crystal & space group & theory & result \\
\hline
C$_6$H$_{14}$N$_4$S$_2$ & P$\bar{1}$, no. 2 & r2SCAN+rVV10 & mean net atomic charge of C from Bader analysis 0.34 e; mean net atomic charge of H from Bader analysis 0.20 e; mean net atomic charge of N from Bader analysis -1.28 e; mean net atomic charge of S from Bader analysis 0.14 e \\
Ti$_2$NbSi$_2$ & P4/mbm, no. 127 & r²SCAN & mean net atomic charge of Ti from Bader analysis 1.23 e; mean net atomic charge of Nb from Bader analysis 0.37 e; mean net atomic charge of Si from Bader analysis -1.42 e \\
MgTaNi$_2$ & P4/mmm, no. 123 & r²SCAN & mean net atomic charge of Mg from Bader analysis 1.54 e; mean net atomic charge of Ta from Bader analysis 0.91 e; mean net atomic charge of Ni from Bader analysis -1.23 e \\
Zr$_3$Zn$_3$Ga$_2$ & Cmcm, no. 63 & r²SCAN & mean net atomic charge of Zr from Bader analysis 1.36 e; mean net atomic charge of Zn from Bader analysis -0.76 e; mean net atomic charge of Ga from Bader analysis -0.90 e \\
Ca2SnSbN & P4/mmm & r²SCAN & mean net atomic charge of Ca from Bader analysis 1.42 e; mean net atomic charge of Sn from Bader analysis 0.34 e; mean net atomic charge of Sb from Bader analysis -1.46 e; mean net atomic charge of N from Bader analysis -1.73 e \\
CoRh$_2$Ir & I$\bar{4}$m2, no. 119 & r²SCAN & mean net atomic charge of Co from Bader analysis 0.53 e; mean net atomic charge of Rh from Bader analysis -0.08 e; mean net atomic charge of Ir from Bader analysis -0.36 e \\
Ba$_{12}$RhPd$_5$ & C2/m, no. 12 & r2SCAN+rVV10 & mean net atomic charge of Ba from Bader analysis 0.82 e; mean net atomic charge of Rh from Bader analysis -1.81 e; mean net atomic charge of Pd from Bader analysis -1.60 e \\
Sr$_3$Ga$_8$Al$_3$ & Immm, no. 71 & r²SCAN & mean net atomic charge of Sr from Bader analysis 1.30 e; mean net atomic charge of Ga from Bader analysis -0.61 e; mean net atomic charge of Al from Bader analysis 0.33 e \\
BaAg$_2$P$_4$ & Fddd, no. 70 & r²SCAN & mean net atomic charge of Ba from Bader analysis 1.42 e; mean net atomic charge of Ag from Bader analysis 0.11 e; mean net atomic charge of P from Bader analysis -0.41 e \\
Rh$_8$Ir$_2$Pt & C2/m, no. 12 & r²SCAN & mean net atomic charge of Rh from Bader analysis 0.07 e; mean net atomic charge of Ir from Bader analysis -0.10 e; mean net atomic charge of Pt from Bader analysis -0.33 e \\
SrGe2O3S2 & P21/c & r²SCAN & mean net atomic charge of Sr from Bader analysis 1.65 e; mean net atomic charge of Ge from Bader analysis 2.15 e; mean net atomic charge of O from Bader analysis -1.31 e; mean net atomic charge of S from Bader analysis -1.01 e \\
Rh$_2$VSn & I4/mmm, no. 139 & r²SCAN & mean net atomic charge of Rh from Bader analysis -0.83 e; mean net atomic charge of V from Bader analysis 1.14 e; mean net atomic charge of Sn from Bader analysis 0.51 e \\